1. SrSc7In8Te16 (C2/m): r2SCAN density 5.58 g/cm³, energy above competing phases 42 meV/atom, cohesive energy 3.68 eV/atom, states at Fermi level 0.07 per eV per atom
2. rhombohedral O₈Sr₃V₂ (R3̄): r2SCAN density 4.47 g/cm³, energy above competing phases -36 meV/atom, cohesive energy 6.01 eV/atom
3. monoclinic CsNb₈O₁₆Sr₃ (Pm): r2SCAN density 5.90 g/cm³, energy above competing phases 33 meV/atom, cohesive energy 6.46 eV/atom, states at Fermi level 0.11 per eV per atom
4. tetragonal Hf₉Mg₆N₁₆ (P4̄2m): HSE06 density 9.11 g/cm³, energy above competing phases 24 meV/atom
5. monoclinic BiNi₁₄O₅₆TlY₁₆ (C2/m): r2SCAN+U density 6.04 g/cm³, energy above competing phases 75 meV/atom
6. orthorhombic Al₈Ca₃Na₂Te₁₆ (P222): r2SCAN density 4.42 g/cm³, cohesive energy 3.44 eV/atom
7. triclinic Hg₂In₃₀O₄₈ (P1): r2SCAN density 7.23 g/cm³, energy above competing phases 45 meV/atom, cohesive energy 4.33 eV/atom
8. monoclinic F₃₂Ge₇Hf₃TcTi (Cm): r2SCAN+rVV10 density 4.56 g/cm³